DFT results

crystal; space group; case; functional; remark; result
(-111) facet of monoclinic HfO2 hydroxylated to 2.3 terminal and 2.3 bridging OH sites per nm²; -; band of the symmetric Mo-O stretch of O bonded to Hf and Mo (one mode per cell) at the reacting site before the step O-H* + O-MoO2Cl* → (O)2MoO2* + HCl (earlier: MoO2Cl2 binds at O-H and loses Cl as HCl), simulation cell of 1.3 nm²; PBEsol; other bonds also changed, which the equation doesn't show; d_avg of the bonds involved in the stretching mode 1.763 angstrom
wurtzite GaN; P6_3mc, #186; Fe at the Ga position neighboring F at the N position (Fe_{Ga}–F_{N}), net charge +1, S = 2 spin state, roughly Cs-symmetric; PBEsol on HSE06 geometries; -; "total fluorine spin population 0.00 electrons; total iron spin population 3.46 electrons; total gallium spin population 0.08 electrons; total nitrogen spin population 0.47 electrons"
elementary step CH3CCC* → CH2CCC* + H* at the Co/Si-terminated (110) surface of CoSi2; -; -; RPBE//rev-vdW-DF2; -; activation barrier relative to the adsorbed reactant 0.79 eV
a-Si3N4 with F and NH after structural rearrangement; -; one impact of a neutral 35 eV Ar atom, normal-incidence trajectory, lateral offset 1.77 Å from H (0.7 Å above top) and 1.30 Å from N (at top), T = 0 K; r²SCAN molecular dynamics; "one trajectory, not a mean; a learned potential made the glass"; "kinetic energy of the retained atoms at the end of the 354 fs run 9.03 eV; potential energy change at the end of the simulation (354 fs) 9.20 eV; energy lost to the surrounding solid (modeled as damping) by the end of the simulation at 354 fs 14.78 eV"
reaction Ru(C6H6)(tmm)* → Ru(CH2C(CH)CH2)(C6H6)* + H* on Ru(0001) precovered with 7.5 NH per nm²; -; 1.59 nm² cell, tmm: trimethylenemethane; RPBE//rev-vdW-DF2; "the layer has a lower arrangement that the search missed; the reactant is unbound in this method, so this means little"; activation barrier relative to the adsorbed reactant 0.53 eV
bare Ge(100), with buckled dimers (p(2×2)); -; C atom (bonded to O and 2 C, and to Ge of the surface) of intact adsorbed acetone, coverage 0.78 per nm²; r²SCAN ΔSCF on r²SCAN+rVV10 geometries; not checked against measurements; "core-level C 1s binding-energy shift (relative to C bonded to O and 2 C in gaseous acetone) -3.79 eV; initial-state part of the C 1s shift (relative to C bonded to O and 2 C in gaseous acetone) -0.27 eV; final-state (screening) part of the C 1s shift (relative to C bonded to O and 2 C in gaseous acetone) -3.52 eV"
reaction Ru(dmbd)(CO)3* → Ru(CO)3* + dmbd* on Al-terminated RuAl(100) precovered with 22.3 Ru per nm²; -; 1.61 nm² cell, dmbd: 2,3-dimethylbutadiene; harmonic transition-state theory on r²SCAN+rVV10//rev-vdW-DF2; "the same calculation in rev-vdW-DF2 missed its lab check on clean surfaces' barriers; may include the slab's own magnetism; an adsorbed state may be short-lived; it may split as it lands; the surface itself rearranges; the layer rearranges into a higher form than its reference, and a lower one may exist; the search may have missed a lower arrangement of the layer; no saddle was found on the path; may be too fast, as any rise to the separated fragments isn't counted"; "log10 of the forward rate coefficient in s⁻¹ at 200 °C 11.4; log10 of the forward rate coefficient in s⁻¹ at 300 °C 11.8; log10 of the forward rate coefficient in s⁻¹ at 400 °C 12.1"
bare Ir(111); -; ordered monolayer of the thiol C12H23F3S (R-SH → RS* + ½ H2, R = 12,12,12-trifluorododecyl), 3.14 molecules per nm², 1 per cell; rev-vdW-DF2; -; "tail gauche bond count 0 per cell; average number of bonds to the surface 2 per molecule; mean bonding distance between sulfur in the molecule and iridium in the surface 2.35 angstrom"
Si(110), with one H on each top Si atom; -; etch step (*Si)(*SiH)2Si(OCH3) + H2O(g) → (*Si)(*SiH)Si(OCH3)(OH) + *SiH2 (H2O breaking the Si-Si chain bond), 1.25 nm² cell; transition-state theory on r²SCAN+rVV10; this method missed its lab check on barriers; "decadic logarithm of the barrier-crossing frequency per vacant site in s⁻¹ from the gas at 1 Torr and 25 °C -27.3; decadic logarithm of the barrier-crossing frequency per vacant site in s⁻¹ from the gas at 1 Torr and 250 °C -14.6; decadic logarithm of the barrier-crossing frequency per vacant site in s⁻¹ from the gas at 1 Torr and 600 °C -7.7; log10 of the rate constant in s⁻¹ for reaction from the adsorbed state at 25 °C -21.1; log10 of the rate constant in s⁻¹ for reaction from the adsorbed state at 250 °C -7.3"
amorphous SiO2 with 4.1 OH/nm²; -; "band of the C-C stretch of CH3 bonded to C (mixed with the N-C stretch of CH2 bonded to C and N; the lower in wavenumber of 2 such; 2 modes per cell) at the reacting site after the step O-H* + O-Hf(NEtMe)3* → (O)2Hf(NEtMe)2* + HNEtMe (earlier: Hf(NEtMe)4 binds at O-H and loses NEtMe as HNEtMe), simulation cell of 1.5 nm²"; r²SCAN+rVV10; "such values missed their lab check in r2SCAN+rVV10; one small patch, and a learned potential made the glass; the product may have lower forms"; "lower end of the band's harmonic frequency range 899 cm-1; maximum harmonic wavenumber among the band's modes 905 cm-1; harmonic wavenumber for polarization perpendicular to the surface 904 cm-1; harmonic frequency ω as probed by a surface-parallel IR field 899 cm-1"
amorphous 2:1:1 indium-gallium-zinc oxide; -; "O atom (neighbours Ga at 1.84 Å (which has 4 O), Ga at 1.90 Å (4 O), In at 2.14 Å (5 O); 2.1 Å from the defect) at an O vacancy (charge +2; the missing O was bonded to 1 In, 2 Ga and 1 Zn; nearest metals In at 1.9 Å, Ga at 2.2 Å, Zn at 2.2 Å, Ga at 2.3 Å and Zn at 2.9 Å)"; LAK on r²SCAN geometries; "such values missed their lab check; a learned potential made the glass"; "¹⁷O quadrupole coupling C_Q (eQV_zz/h) 3.48 MHz; EFG tensor asymmetry 0.54"
cubic WN; Pm-3m, #221; dissolved Zr, chemical potentials bounded by the elemental phases or spontaneous vacancy formation, competing compounds not considered; RPBE on r²SCAN geometries; "not checked against measurements; this route is in doubt"; "equilibrium interstitial diffusion activation energy Q in the W-rich limit, measured from its lowest-energy site 6.14 eV; equilibrium interstitial diffusion activation energy Q in the N-rich limit, measured from its lowest-energy site 6.44 eV"
reaction SiH4* + F* → SiH3* + HF* on Si-terminated PtSi(011) (axes b < a < c) precovered with 5.1 F per nm²; -; A = 1.58 nm²; optB88-vdW//rev-vdW-DF2; "the same calculation in rev-vdW-DF2 missed its lab check on clean surfaces' barriers; the barrier may be too high, as the path starts above the reactants' lowest state"; "reverse activation barrier from the separately adsorbed products 1.46 eV; change in apparent activation energy relative to the clean surface, both measured from the gas phase 0.91 eV"
gas-phase HfH3I···SiH4 adduct formed prior to ligand exchange to HfH4 and SiH3I; -; S = 0; ωB97M-V//ωB97X-D3(BJ); not checked against measurements; H_rel (298 K, separated reactants as zero) -31.5 kJ mol⁻¹
amorphous Ga2O3 (a-Ga2O3); -; "Ga atom (bonded to 4 O; 3.80 Å from the defect) at interstitial H (charge -1; as a hydroxyl; nearest metals Ga at 2.5 Å, Ga at 2.5 Å, Ga at 2.7 Å, Ga at 3.2 Å and Ga at 3.2 Å)"; r2SCAN; "such values missed their lab check; a learned potential made the glass; metals trap two of the electrons"; "C_Q (e²qQ/h) of ⁷¹Ga 16.3 MHz; EFG tensor asymmetry 0.43"
C_O defect near the interface between amorphous Al2O3 and the amorphous In3GaZn2O8 beneath it; -; 0.3 angstroms inside the Al2O3 (amorphous) from interface 1; HSE06; "one site in one model; a metastable level; includes a wider rearrangement of the stack; this method missed its lab check"; "(+3/+2) charge transition level above the VBM of amorphous In3GaZn2O8 1.97 eV; (+1/0) charge transition level above the VBM of amorphous In3GaZn2O8 2.23 eV"
amorphous 1:1:2 indium-gallium-zinc oxide; -; "H atom (of a hydroxyl; nearest O at 1.006 and 1.57 Å; its O has Ga at 1.87 Å (which has 4 O), In at 2.16 Å (5 O)) at interstitial H (charge +1; as a hydroxyl; nearest metals Ga at 2.5 Å, Zn at 2.6 Å, Ga at 2.7 Å, In at 2.7 Å and In at 2.8 Å)"; LAK on r²SCAN geometries; "such values missed their lab check, which had only other elements; a learned potential made the glass; includes a lasting rearrangement of the glass"; "C_Q(²H) 0.169 MHz; EFG tensor asymmetry 0.09"
an α-In2Se3-type monolayer of In2Te3; -; in a form that is polar, but stacked as AbBaC, on the polar form's lattice; PBEsol; "not checked against measurements; the gap closes away from the polar form, so it's sensitive to the k-mesh"; ΔE relative to the polar phase 14.49 meV per 5-atom cell
H interstitial at the SiO2/Si0.5Ge0.5(001) interface (Si0.5Ge0.5 strained to Si); -; 0.6 Å from interface 1 in a-SiO2, bonded to 1 Si for q = +1 and to 1 Si for q = -1; HISS; "one site in one model; one charge is only metastable; includes a wider rearrangement of the stack; its rebonding leaves an atom further out short of a bond; the same calculation in HSE06 missed its lab check"; thermodynamic charge-state transition energy (0/-1) from the valence band top of Si0.5Ge0.5 1.01 eV
N2 adsorbed on bare MgO(100); -; coverage 0.71 per nm², intact; r²SCAN+rVV10; -; binding energy to the surface (negative if bound) -0.20 eV
reaction IrF6* → IrF5* + F* on Si-terminated IrSi(011) (axes b < a < c) precovered with 7.6 CH3 per nm²; -; A = 1.57 nm²; harmonic transition-state theory on rev-vdW-DF2; "this method missed its lab check on clean surfaces' barriers; the layer rearranges into a higher form than its reference, and a lower one may exist; may be too fast, as any rise to the separated fragments isn't counted"; "log10 of the forward rate coefficient in s⁻¹ at 200 °C 10.2; log10 of the forward rate coefficient in s⁻¹ at 300 °C 10.5; log10 of the forward rate coefficient in s⁻¹ at 400 °C 10.8"
elementary step Al(N(CH3)2)(C5H4Et)* -> Al(N(CH3)2)* + C5H4Et* over Al/Ni-terminated NiAl(110); -; -; optB88-vdW//rev-vdW-DF2; "the same calculation in rev-vdW-DF2 missed its lab check; no saddle was found on the path"; forward barrier on the proposed reaction coordinate, measured from the adsorbed reactant 1.06 eV
unsupported 6-cation-layer ZrO2 (001) slab cleaved from the antipolar Pbca phase; -; indexed to lattice parameters 10.1, 5.3 and 5.1 Å, clean slab, each 53 Å² surface cell containing 1 O vacancy and 2 La on outermost-layer Zr sites; one-shot HSE06 on r²SCAN+rVV10 orbitals and geometries; "not checked against measurements; the k-mesh can miss a band edge"; "ionisation potential of the dopant-side surface 6.49 eV; ionisation energy of the far face 7.74 eV; EA (surface nearest the dopants) 1.93 eV; surface electron affinity on the side of the slab furthest from the dopant atoms 3.17 eV; calculated E_gap (counting any surface states) 4.57 eV"
cubic BN; -; Si at the B position neighboring C at the N position (Si_{B}–C_{N}), charge +1, spin 1/2, about C3v symmetry, nucleus: B with 3 N at 1.56 to 1.58 Å and 1 C at 1.57 Å, 1.57 Å from the atom with the most spin, mean of 3 alike; PBEsol on HSE06 geometries; probably depends on the cell's size; "¹¹B Fermi contact term A_iso -5.14 MHz; ¹¹B anisotropic hyperfine constant b (A∥ = a + 2b) 1.24 MHz; boron-11 quadrupole coupling constant (QCC) -1.11 MHz; net spin within the atom's Voronoi cell 0.009 electrons"
Si-terminated ZrSi2(021) with subsurface interstitial F; -; axes c < a < b, the most weakly bound atom of an adsorbed layer of 9.8 F atoms/nm² (6 per cell), with the others left on the surface, most stable site up to 2.58 Å deep; rev-vdW-DF2; metastable, as a structure with a displaced host atom lies lower; "lowest of the three vibrational frequencies of F (host atoms fixed) 212 cm-1; F vibrational frequency (second highest of three modes, frozen lattice) 280 cm-1; frozen-host frequency of the hardest of the three vibrational modes of the fluorine atom 501 cm-1"
tetragonal ordered Mg0.5Zn0.5Se; P-4m2, #115; Mn at the Zn position (Mn_{Zn}), chemically ordered alloy; r²SCAN+rVV10; -; "r_min(Mn–Se), charge state q = +1 2.48 angstrom; off-centre displacement of the Mn atom at charge +1 0.01 angstrom; r_min(Mn–Se), charge state q = 0 2.53 angstrom; off-centre displacement of the Mn atom at charge 0 0.01 angstrom"
protolytic elimination of HCl from Ta(CH3O)2Cl3 + CH3OH to form Ta(CH3O)3Cl2 in the gas phase; -; -; ωB97M-V//ωB97X-D3(BJ); this method missed its lab check on activation energies; 298 K activation enthalpy for the singlet channel measured from the separated-reactant asymptote -12.0 kJ mol⁻¹
argutite (GeO2); -; H in an interstitial position (H_{i}), direction-averaged, q = +1, n_def = 1e20 cm⁻³, carrier-phonon scattering not included; PBEsol (partly with r²SCAN force constants) + T-matrix and Boltzmann transport; "the same calculation in r2SCAN missed its lab check on dopants that give free carriers; the defect's scattering is probably a little low"; "lattice thermal conductivity κL at 200 K 68.5 W/m·K; lattice thermal conductivity κL at 400 K 29.4 W/m·K; lattice thermal conductivity κL at 600 K 18.8 W/m·K"
grain boundary diffusion of Al along the Σ5 (310)[001] symmetric tilt grain boundary in fcc Rh; -; -; r2SCAN; this method missed its lab check; segregation energy relative to the most stable site in bulk Rh (negative = favourable) -0.14 eV
amorphous In-Zn oxide (In:Zn = 5:1); -; "O atom (neighbours Zn at 1.90 Å (which has 4 O), In at 2.05 Å (5 O), In at 2.21 Å (4 O), In at 2.38 Å (6 O); 2.36 Å from the defect) at an O vacancy (charge 0; the missing O was bonded to 3 In; nearest metals In at 1.8 Å, In at 1.9 Å, In at 2.4 Å, Zn at 3.0 Å and In at 3.8 Å), 1 eV broadening, energy scale calibrated to ZnO's measured peak"; r²SCAN with a full core hole; "such values missed their lab check; a learned potential made the glass"; "O K-edge absorption threshold (taken at a cross-section of 0.25 Mb) 531.35 eV; centroid energy of the O K-edge absorption spectrum between 528 and 548 eV 538.33 eV; energy of the 1st of 2 peaks in the oxygen K-edge X-ray absorption spectrum 534.6 eV; O K-edge XAS peak position (peak 2 of 2) 538.5 eV"
cassiterite (SnO2); -; Ar in an interstitial position (Ar_{i}), lowest-energy structure on the migration pathway; PBEsol; not checked against measurements; relaxation volume in charge state 0 13.2 Å³
Si36F8O68 model of FSG (SiOF) containing 7 atom % F; -; reaction Si-O + H2S → Si-SH + H-O of one molecule with one Si-O bond, for one 1.63 Å Si–O bond selected for low product energy, attacked Si coordinated by 4 O, leaving O by 2 Si, Si–O–Si angle 128°; PBE0-D3(BJ) on r²SCAN+rVV10 geometries; "barely checked against measurements; the glass is a bond-switching model; probably about 0.2 eV too low, to judge by coupled cluster on molecules"; "E(TS) − E(free molecule) − E(empty glass) 2.83 eV; reaction barrier measured from the molecule's most stable state beside the bond 2.78 eV"